OH/H-terminated Si(100)-(2×1) (one of each per dimer, all OH on the same side of the dimer row), Al atom (bonded to 3 Cl, and to O of the surface) of intact adsorbed AlCl3, coverage 0.85 × 10¹⁴ cm⁻² / r2SCAN on r2SCAN+rVV10 geometries / ground-state Bader charge of Al: 2.41 e / q_Bader(Al) with the core hole (hole charge included): 2.65 e / screening electrons gained by the adsorbate with the core hole (Bader count, which overstates charge transfer): 0.17
alpha-Al2O3 in No. 167, C–vacancy complex (C_O–V_O), charge state +2 / r²SCAN / Bader charge on a single Al atom at 1.6 Å from the defect centre: 2.44 e / Bader charge on a single O atom at 2.1 Å from the defect centre: -1.44 e / Bader charge on a single Al atom at 2.3 Å from the defect centre: 2.47 e / Bader charge on a single O atom at 2.3 Å from the defect centre: -1.67 e / ⟨q_Bader⟩ over 2 Al atoms at 2.4 Å from the defect centre: 2.47 e / Bader charge on a single Al atom at 2.5 Å from the defect centre: 2.49 e
Al on free-standing 1L h-BN with a single-ring hexavacancy, relaxed adsorption geometry / r2SCAN+rVV10 / Al Bader charge: 1.64 e / Hirshfeld atomic spin moment, Al: 0.20 μB / spin moment of the whole cell (N↑ − N↓): 1 μB / shortest Al–N interatomic distance: 1.82 Å / shortest Al–B interatomic distance: 2.22 Å
wurtzite AlN in P63mc, As on N's site, charge 0, atom: Al with 3 N at 1.87 to 1.88 Å and 1 As at 2.23 Å, 2.2 Å from the defect / r²SCAN / ground-state Bader charge of Al: 2.34 e / Bader charge difference Δq of Al (defective minus pristine crystal): -0.06 e
WSi2 in No. 139, Al diffusion by exchange with a vacancy, Si-site substitutional–vacancy pair, vacancy also on the Si site / r²SCAN / q_Bader(Al) at the transition state: 2.05 e / local magnetic moment on Al in the transition state: 0.0 μB / relaxation volume ΔV_rel at the transition state: 1.6 Å3 / shortest Al–Si separation in the transition-state geometry: 2.56 Å / shortest Al–W separation in the transition-state geometry: 2.64 Å
InGaZnO4 in P2/m, Al on Ga's site next to interstitial H, Ga and Zn ordered in rows, charge +1, atom: Al with 5 O at 1.80 to 2.02 Å, part of the defect / r²SCAN / ground-state Bader charge of Al: 2.50 e
O-covered Ir(111) (0.25 ML, fcc sites, 2×2), Al atom (in CH3Al; bonded to C, and to O and 2 Ir of the surface) of reacted AlHMe2 (split into CH3Al (on Ir and O), H (on Ir) and CH3 (on O)), coverage 0.98 × 10¹⁴ cm⁻² / r2SCAN on r2SCAN+rVV10 geometries (remark: other products may be lower) / ground-state Bader charge of Al: 2.26 e / q_Bader(Al) with the core hole (hole charge included): 1.91 e / screening electrons gained by the adsorbate with the core hole (Bader count, which overstates charge transfer): 1.15
clean Al(111) surface, surface Al atom (bonded to 6 Al, and to Br of the adsorbate; 0.3 Å above the adsorbate-free surface's top heavy atom) beside reacted HBr (split into Br (on Al) and H (on Al)), coverage 0.91 × 10¹⁴ cm⁻² / r2SCAN on r2SCAN+rVV10 geometries (remark: other products may be lower) / ground-state Bader charge of Al: 0.73 e / q_Bader(Al) with the core hole (hole charge included): -0.53 e
bare RuAl(110), surface Al atom (bonded to 6 Ru and 3 Al, and to Cl of the adsorbate; level with the adsorbate-free surface's top heavy atom; one of 2 alike) beside reacted Cl2 (split into 2 × Cl (on Al and Ru)), coverage 1.00 per nm² / r2SCAN on r2SCAN+rVV10 geometries (remark: other products may be lower) / ground-state Bader charge of Al: 1.90 e / q_Bader(Al) with the core hole (hole charge included): 0.60 e
interstitial Al in amorphous HfSiO4, net charge +3, mean of per-cell minimum-energy sites / r²SCAN (remark: a learned potential made the glass) / Al Bader charge: 2.59 e / spin moment of the whole cell (N↑ − N↓): 0 μB
NiSi in Pnma, Al migration by the interstitial mechanism, axes b < a < c / r²SCAN / Q_Bader(Al), lowest-energy state: 2.12 e / magnetic moment of Al in the lowest-energy state: 0.0 μB / defect relaxation volume in the ground state: 20.4 Å3 / minimum Al-Ni distance in the ground state: 2.37 Å / minimum Al-Si distance in the ground state: 2.45 Å
amorphous SiO2 with 4.1 OH per nm², Al atom (bonded to 3 C, and to O of the surface) of intact adsorbed AlMe3, coverage 0.69 per nm² / r2SCAN on r2SCAN+rVV10 geometries (remark: one small patch, and a learned potential made the glass; the surface is metastable, as it has a lower form; at best metastable, as a reacted form is lower) / ground-state Bader charge of Al: 2.31 e / q_Bader(Al) with the core hole (hole charge included): 2.42 e / screening electrons gained by the adsorbate with the core hole (Bader count, which overstates charge transfer): 0.11
interstitial Al in amorphous Al3O3N, q = +1, cell-to-cell mean / r²SCAN (remark: a learned potential made the glass; charge or spin leaves the guest in some cells) / Bader charge on the aluminum (Al) atom at the migration transition state: 2.49 e / total magnetisation at the diffusion saddle point: 0 μB / NN distance of Al (migration transition state, TS): 1.83 Å / strain energy of the amorphous host at the migration saddle point: 7.25 eV
gaseous triisopropoxoaluminium (Al(OiPr)3), Al atom (bonded to 3 O), isolated, in vacuum / r2SCAN on r2SCAN+rVV10 geometries / ground-state Bader charge of Al: 2.44 e / q_Bader(Al) with the core hole (hole charge included): 2.81 e
NbN in P-6m2, Al migration by the vacancy mechanism, on Nb's site, paired with a vacancy of Nb / r²SCAN / Q_Bader(Al), lowest-energy state: 2.42 e / magnetic moment of Al in the lowest-energy state: 0.01 μB / defect relaxation volume in the ground state: -3.3 Å3 / minimum Al-N distance in the ground state: 1.82 Å
an extra Al atom in amorphous Hf41Si11N48, relaxed from the largest voids, mean over sites / r²SCAN (remark: a learned potential made the glass) / Bader charge of Al at rest: 1.55 e / volume assigned to aluminum at rest by Bader partitioning of the charge density: 9.6 Å3 / magnetic moment of Al at rest: 0.0 μB / minimum interatomic distance to Al at its resting site: 1.89 Å